Simulation summary

Calculations on CuAl2-type AgIn2 with r2SCAN+SOC yield a formation energy from the elements of -0.04 eV per atom. Calculations on copper(II) oxide (#131) with WC yield an electronic density of states near the Fermi level (within about 0.2 eV) of 0.545 states/eV per atom and an avg. Fermi velocity vF of 3.017 10⁵ m/s. Calculations on Ba2ScAuO6 (#225) (with the lattice vectors of Ba2YAuO6) with HSE06 yield a calculated lowest direct band-gap energy E_dir of 2.579 eV. Calculations on RbNa2SbO4 (I-42m) (+2% biaxial strain in the (001) plane) with r2SCAN yield a volume of 17.3 Å³ per atom. Calculations on Mn2CdHgS3Se (Pm) with PBEsol (remark: not the ground state) yield a Voigt–Reuss–Hill shear modulus of 15.14 GPa, a polycrystalline Young's modulus (Hill) of 41.95 GPa, a largest single-site spin moment (m_max) of 4.211 μB, a Hill-averaged Poisson ratio of 0.385, a polycrystalline P-wave velocity of 3.932 km/s and a shear sound speed (polycrystalline) of 1.698 km/s. Calculations on ScCu4Al (#216) with r2SCAN (remark: doubtful) yield a bulk resistivity at room temperature of 34.5 micro-ohm cm. Calculations on SnGe2 (#164) with HSE12 yield an electronic density of states near the Fermi level (within about 0.2 eV) of 0.017 states/eV per atom. Calculations on YZrAl (#129) with MACE-MPA-0 (machine-learned potential) yield a volume of 24.7 Å³ per atom. Calculations on BaCdO2 (#166) with r2SCAN yield a direction-averaged hole mass mh (harmonic mean) of 0.927 mₑ. With r2SCAN, we obtain for K2GeCl6 (#87) (shear strain of +4.5% between the [100] and [001] directions) a min. optical phonon freq. at Γ (imag. as negative) of 28.15 cm⁻¹, an average electronic part of the relative permittivity of 2.831 and a n∞ (orientational average) of 1.683. Calculations on Al5P2AsN2 (#119) with DD-PBE0 yield a calculated lowest direct band-gap energy E_dir of 2.548 eV. Calculations on Cu3AuN (Pm-3m) with r2SCAN+SOC yield an electronic density of states near the Fermi level (within about 0.2 eV) of 0.434 states/eV per atom. Calculations on thallium(III) phosphate (#82) with WC yield a C11 of 27.69 GPa, a C12 of 15.54 GPa, a C13 of 19.82 GPa, a C33 of 17.36 GPa and a C44 of 7.55 GPa. Calculations on V8Ni3Pd (C2/m) with PBEsol yield a polycrystalline P-wave velocity of 6.304 km/s, a shear sound speed (polycrystalline) of 3.010 km/s and a Debye temperature from elastic constants of 436.3 K. Calculations on alpha-PbO2-type GeO2 (Pbcn) (+1.5% biaxial strain in the (001) plane) with LAK yield a calculated lowest direct band-gap energy E_dir of 2.742 eV. In the lab, unstrained GeO2 (rutile, P42/mnm) shows an optical gap of 5.35 eV (direct-allowed transition). Calculations on Ag2CdSnS3Se (#8) with r2SCAN yield a calculated VBM–CBM gap of 0.51 eV.